DFT results

1. amorphous 1:4:1 indium-gallium-zinc oxide, O atom (bonded to 3 Ga; 3.82 Å from the defect) at an O vacancy holding one H (charge +1; as H on metal; the missing O was bonded to 2 Ga and 1 Zn; nearest metals Ga at 1.7 Å, Ga at 2.2 Å, Zn at 2.7 Å, Ga at 2.9 Å and Ga at 3.5 Å): HSE06 on r2SCAN geometries (remark: such values missed their lab check; a learned potential made the glass) C_Q(¹⁷O) 5.95 MHz
2. amorphous In-Ga-Zn oxide (In:Ga:Zn = 10:1:1), O atom (bonded to 3 In; 3.90 Å from the defect) at interstitial H (charge -1; as a hydroxyl; nearest metals In at 2.5 Å, In at 2.6 Å, In at 2.7 Å, In at 2.7 Å and In at 3.0 Å): LAK on r2SCAN geometries (remark: such values missed their lab check; a learned potential made the glass; it may ionize in a larger cell; metals trap two of the electrons, and in HSE06 such forms are almost never as stable as charge +1; includes a lasting rearrangement of the glass) C_Q(¹⁷O) 4.72 MHz
3. amorphous 2:3:1 indium-gallium-zinc oxide, O atom (bonded to 4 In; 2.73 Å from the defect) at interstitial H (charge -1; as H on metal; nearest metals In at 1.8 Å, In at 2.1 Å, Ga at 2.7 Å, Ga at 2.8 Å and In at 3.2 Å): LAK on r2SCAN geometries (remark: such values missed their lab check; a learned potential made the glass; the structure isn't a minimum in HSE06; usually not the lowest form at this charge; includes a lasting rearrangement of the glass) C_Q(¹⁷O) 1.17 MHz
4. amorphous 3:1:1 indium-gallium-zinc oxide, O atom (bonded to 4 In; 2.63 Å from the defect) at an O vacancy with one H 2.2 Å away (charge -1; as H on metal; the missing O was bonded to 4 In; the metals nearest to the vacant site are In at 1.8 Å, In at 2.0 Å, In at 2.4 Å, In at 2.6 Å and In at 3.7 Å): r²SCAN (remark: such values missed their lab check; a learned potential made the glass; it may ionize in a larger cell; metals trap two of the electrons, and in HSE06 such forms are almost never as stable as charge +1) C_Q(¹⁷O) 2.56 MHz, EFG asymmetry parameter η 0.59
5. a-InGaZnO4 cooled at a rate of 270 × 10¹² K/s, O atom (bonded to 2 In and 1 Ga; 3.28 Å from the defect) at an O vacancy with one H 4.0 Å away (charge -1; as H on metal; the missing O was bonded to 2 In and 1 Ga; the metals nearest to the vacant site are Zn at 1.7 Å, In at 2.0 Å, In at 2.5 Å, Zn at 3.0 Å and Ga at 3.5 Å): r²SCAN (remark: such values missed their lab check; a learned potential made the glass; it may ionize in a larger cell; metals trap two of the electrons, and in HSE06 such forms are almost never as stable as charge +1) C_Q(¹⁷O) 5.67 MHz, EFG asymmetry parameter η 0.34
6. amorphous In-Ga oxide (In:Ga = 1:2), O atom (bonded to 1 In and 2 Ga at 1.84 to 2.17 Å), defect-free, quenched sample 6: HSE06 on r2SCAN geometries (remark: such values missed their lab check; a learned potential made the glass) C_Q(¹⁷O) -5.56 MHz
7. amorphous ternary oxide containing indium and zinc in a mole ratio of 1 to 2, O atom (bonded to 2 In and 2 Zn; 2.93 Å from the defect) at an O vacancy (charge +2; the missing O was bonded to 1 In and 3 Zn; nearest metals Zn at 2.1 Å, Zn at 2.3 Å, In at 2.6 Å, Zn at 2.9 Å and Zn at 2.9 Å): r²SCAN (remark: such values missed their lab check; a learned potential made the glass) C_Q(¹⁷O) -3.13 MHz, EFG asymmetry parameter η 0.31
8. amorphous 5:1:3 indium-gallium-zinc oxide, O atom (bonded to 4 In; 2.97 Å from the defect) at an O vacancy holding one H (charge +1; as H on metal; the missing O was bonded to 2 In and 2 Zn; nearest metals Zn at 1.9 Å, Zn at 2.0 Å, In at 2.2 Å, In at 2.4 Å and Ga at 3.3 Å): LAK on r2SCAN geometries (remark: such values missed their lab check; a learned potential made the glass) C_Q(¹⁷O) 2.64 MHz
9. amorphous In-Ga-Zn oxide (In:Ga:Zn = 3:2:1), O atom (bonded to 2 In and 2 Ga; 3.25 Å from the defect) at interstitial H (charge +1; as a hydroxyl; nearest metals Ga at 2.3 Å, Zn at 2.5 Å, Ga at 2.7 Å, In at 2.7 Å and Ga at 3.0 Å): r²SCAN (remark: such values missed their lab check; a learned potential made the glass) C_Q(¹⁷O) 2.77 MHz, EFG asymmetry parameter η 0.33
10. amorphous 1:1:2 indium-gallium-zinc oxide, O atom (bonded to 2 In and 2 Zn; 3.44 Å from the defect) at an O vacancy with one H 4.3 Å away (charge -1; as H on metal; the missing O was bonded to 2 In and 2 Zn; the metals nearest to the vacant site are In at 1.7 Å, Zn at 1.9 Å, Zn at 2.0 Å, Zn at 2.6 Å and Zn at 3.3 Å): LAK on r2SCAN geometries (remark: such values missed their lab check; a learned potential made the glass; it may ionize in a larger cell; metals trap two of the electrons, and in HSE06 such forms are almost never as stable as charge +1; includes a lasting rearrangement of the glass) C_Q(¹⁷O) 2.75 MHz
11. amorphous In-Ga-Zn oxide (In:Ga:Zn = 2:1:3), O atom (bonded to 2 In and 2 Zn; 3.39 Å from the defect) at an O vacancy holding one H (charge -1; as H on metal; the missing O was bonded to 2 In, 1 Ga and 1 Zn; nearest metals In at 2.0 Å, In at 2.2 Å, Zn at 2.5 Å, Ga at 3.0 Å and Zn at 3.1 Å): LAK on r2SCAN geometries (remark: such values missed their lab check; a learned potential made the glass; metals trap two of the electrons, and in HSE06 such forms are almost never as stable as charge +1) C_Q(¹⁷O) -2.15 MHz
12. amorphous In-Ga oxide (In:Ga = 1:5), O atom (bonded to 3 Ga at 1.84 to 1.87 Å), defect-free, quenched sample 6: HSE06 on r2SCAN geometries (remark: such values missed their lab check; a learned potential made the glass) C_Q(¹⁷O) 5.01 MHz
13. amorphous 1:2:1 indium-gallium-zinc oxide, O atom (neighbours Ga at 1.89 Å (which has 4 O), Ga at 1.93 Å (4 O), Zn at 2.04 Å (4 O), Zn at 2.12 Å (4 O); 2.56 Å from the defect) at an O vacancy holding one H (charge +1; as H on metal; the missing O was bonded to 2 Ga and 1 Zn; nearest metals Ga at 1.7 Å, Zn at 2.2 Å, Ga at 2.9 Å, Ga at 3.0 Å and Zn at 3.3 Å): LAK on r2SCAN geometries (remark: such values missed their lab check; a learned potential made the glass; includes a lasting rearrangement of the glass; the sign means little, as η is near 1) C_Q(¹⁷O) 3.10 MHz, EFG asymmetry parameter η 0.91
14. amorphous ternary oxide containing gallium and zinc in a mole ratio of 5 to 1, O atom (bonded to 3 Ga; to 3 Ga and 1 Zn without the defect; 3.18 Å from the defect) at interstitial H (charge -1; as a hydroxyl; nearest metals Ga at 2.4 Å, Ga at 2.5 Å, Ga at 2.6 Å, Ga at 3.1 Å and Ga at 3.2 Å): LAK on r2SCAN geometries (remark: such values missed their lab check; a learned potential made the glass; metals trap two of the electrons; includes a lasting rearrangement of the glass) C_Q(¹⁷O) 4.22 MHz
15. amorphous ternary oxide containing gallium and zinc in a mole ratio of 1 to 5, O atom (bonded to 4 Zn; 3.09 Å from the defect) at an O vacancy (charge 0; the missing O was bonded to 4 Zn; nearest metals Zn at 1.6 Å, Zn at 1.7 Å, Zn at 1.7 Å, Zn at 2.0 Å and Zn at 3.1 Å): LAK on r2SCAN geometries (remark: such values missed their lab check; a learned potential made the glass) C_Q(¹⁷O) 1.53 MHz
16. amorphous ternary oxide containing gallium and zinc in a mole ratio of 2 to 1, O atom (bonded to 2 Ga and 1 Zn; 2.99 Å from the defect) at interstitial H (charge -1; as H on metal; nearest metals Ga at 1.6 Å, Zn at 2.5 Å, Zn at 3.0 Å, Zn at 3.1 Å and Zn at 3.2 Å): HSE06 on r2SCAN geometries (remark: such values missed their lab check; a learned potential made the glass; usually not the lowest form at this charge) C_Q(¹⁷O) 6.00 MHz
17. amorphous ternary oxide containing indium and gallium in a mole ratio of 3 to 1, O atom (bonded to 2 In and 2 Ga; 2.64 Å from the defect) at an O vacancy (charge +2; the missing O was bonded to 2 In and 2 Ga; nearest metals Ga at 2.2 Å, Ga at 2.3 Å, In at 2.3 Å, In at 2.4 Å and Ga at 3.6 Å): r²SCAN (remark: such values missed their lab check; a learned potential made the glass) C_Q(¹⁷O) 1.12 MHz, EFG asymmetry parameter η 0.76
18. amorphous 5:1:6 indium-gallium-zinc oxide, O atom (bonded to 2 In and 2 Zn; 3.27 Å from the defect) at interstitial H (charge -1; as a hydroxyl; nearest metals Zn at 2.6 Å, In at 2.7 Å, Ga at 2.8 Å, Zn at 2.8 Å and In at 2.8 Å): HSE06 on r2SCAN geometries (remark: such values missed their lab check; a learned potential made the glass; it may ionize in a larger cell; metals trap two of the electrons, and in HSE06 such forms are almost never as stable as charge +1) C_Q(¹⁷O) 2.88 MHz
19. amorphous 2:1:2 indium-gallium-zinc oxide, O atom (bonded to 2 Ga and 1 Zn; 2.66 Å from the defect) at an O vacancy with one H 2.2 Å away (charge -1; as H on metal; the missing O was bonded to 2 In and 1 Zn; the metals nearest to the vacant site are Zn at 1.7 Å, In at 2.0 Å, In at 2.4 Å, Zn at 2.9 Å and Ga at 3.5 Å): r²SCAN (remark: such values missed their lab check; a learned potential made the glass; metals trap two of the electrons, and in HSE06 such forms are almost never as stable as charge +1) C_Q(¹⁷O) 5.99 MHz, EFG asymmetry parameter η 0.61
20. amorphous ternary oxide containing gallium and zinc in a mole ratio of 1 to 1, O atom (bonded to 2 Ga and 1 Zn; 2.28 Å from the defect) at an O vacancy (charge +2; the missing O was bonded to 1 Ga and 2 Zn; nearest metals Zn at 1.9 Å, Ga at 2.4 Å, Zn at 2.4 Å, Ga at 2.7 Å and Zn at 2.8 Å): r²SCAN (remark: such values missed their lab check; a learned potential made the glass) C_Q(¹⁷O) -5.20 MHz, EFG asymmetry parameter η 0.72
21. amorphous ternary oxide containing indium and gallium in a mole ratio of 2 to 1, O atom (bonded to 4 In; 2.94 Å from the defect) at interstitial H (charge +1; as a hydroxyl; nearest metals In at 2.3 Å, In at 2.6 Å, In at 2.7 Å, In at 2.7 Å and Ga at 3.0 Å): r²SCAN (remark: such values missed their lab check; a learned potential made the glass; the sign means little, as η is near 1) C_Q(¹⁷O) -1.70 MHz, EFG asymmetry parameter η 0.98
22. non-crystalline Ga2O3, O atom (bonded to 3 Ga at 1.82 to 2.00 Å), quenched structure 6, no defects: r²SCAN (remark: such values missed their lab check; a learned potential made the glass) C_Q(¹⁷O) 5.70 MHz, EFG asymmetry parameter η 0.38
23. amorphous ternary oxide containing indium and zinc in a mole ratio of 1 to 5, O atom (bonded to 4 Zn at 1.92 to 2.03 Å) (the lower in coupling of 2 such), quenched structure 3, no defects: HSE06 on r2SCAN geometries (remark: such values missed their lab check; a learned potential made the glass; the sign means little, as η is near 1) C_Q(¹⁷O) -1.67 MHz
24. amorphous 4:1:1 indium-gallium-zinc oxide, O atom (bonded to 4 In at 2.06 to 2.23 Å), quenched structure 6, no defects: HSE06 on r2SCAN geometries (remark: such values missed their lab check; a learned potential made the glass) C_Q(¹⁷O) 2.33 MHz